r²SCAN on HSE06 geometries gives Ca on the Sn site (Ca_Sn) in cassiterite (SnO2) (charge -1, spin 1/2, about Cs symmetry, nucleus: O with 2 Sn at 2.12 to 2.14 Å and 1 Ca at 2.37 Å, with the most spin) a quadrupole coupling eQVzz/h of ¹⁷O of -10.8 MHz and a net spin on the atom (in its Voronoi cell) of 0.731 electrons.
r²SCAN on HSE06 geometries gives Fe on the Hf site (Fe_Hf) in zircon-type HfSiO4 (charge 0, spin 3, about C1 symmetry, nucleus: O with 1 Si at 1.67 Å and 1 Hf at 2.14 Å, 2.8 Å from the atom with the most spin) (remark: the ground state is unsure) a quadrupole coupling eQVzz/h of ¹⁷O of -9.75 MHz and a net spin on the atom (in its Voronoi cell) of 0.608 electrons.
r²SCAN on HSE06 geometries predicts that the Fe-S pair (Fe_Ga–S_O) in β-Ga2O3 (charge 0, spin 5/2, on the O site with 3 Ga at a mean 1.91 Å and the Ga site with 6 O at a mean 2.00 Å, about C1 symmetry, nucleus: O with 2 Ga at 1.83 to 1.93 Å and 1 Fe at 1.97 Å, 1.97 Å from the atom with the most spin) has a quadrupole coupling eQVzz/h of ¹⁷O of 4.15 MHz and a net spin on the atom (in its Voronoi cell) of 0.153 electrons.
r²SCAN on HSE06 geometries predicts that Bi on Y's site in cubic Y2O3 (space group Ia-3) (charge -1, spin 1/2, on the Y site with 6 O at a mean 2.28 Å, about C3 symmetry, nucleus: O with 4 Y at 2.25 to 2.31 Å, 3.96 Å from the atom with the most spin, mean of 3 alike) (remark: this charge is never the stable one) has a quadrupole coupling eQVzz/h of ¹⁷O of -0.83 MHz and a net spin on the atom (in its Voronoi cell) of 0.033 electrons.
r²SCAN on HSE06 geometries predicts that the Mg-Si pair (Mg_Al–Si_Al) in α-Al2O3 (charge +1, spin 1/2, about C1 symmetry, nucleus: O with 3 Al at 1.85 to 1.92 Å and 1 Mg at 2.09 Å, 2.68 Å from the atom with the most spin) has a quadrupole coupling eQVzz/h of ¹⁷O of 2.99 MHz and a net spin on the atom (in its Voronoi cell) of 0.032 electrons.
r²SCAN on HSE06 geometries gives the Li-Na pair (Li_Mg–Na_Mg) in periclase (MgO) (charge 0, spin 1, about C2v symmetry, nucleus: O with 4 Mg at 2.03 to 2.15 Å and 1 Na at 2.27 Å, with the most spin, mean of 2 alike) (remark: HSE06, which gave the structure, may spread the hole too far) a quadrupole coupling eQVzz/h of ¹⁷O of -10.7 MHz and a net spin on the atom (in its Voronoi cell) of 0.552 electrons.
r²SCAN on HSE06 geometries gives the F-Sc pair (F_O–Sc_Hf) in baddeleyite-type HfO2 (charge +1, spin 1/2, on the O site with 3 Hf at a mean 2.08 Å, about C1 symmetry, nucleus: O with 3 Hf at 2.04 to 2.19 Å, 2.69 Å from the atom with the most spin) a quadrupole coupling eQVzz/h of ¹⁷O of -1.75 MHz and a net spin on the atom (in its Voronoi cell) of 0.085 electrons.
r²SCAN on HSE06 geometries gives vanadium on the Ti site in anatase (TiO2) (charge 0, spin 1/2, about Cs symmetry, nucleus: O with 2 Ti at 1.88 to 1.90 Å and 1 V at 2.08 Å, 2.08 Å from the atom with the most spin) a quadrupole coupling eQVzz/h of ¹⁷O of 1.38 MHz and a net spin on the atom (in its Voronoi cell) of 0.015 electrons.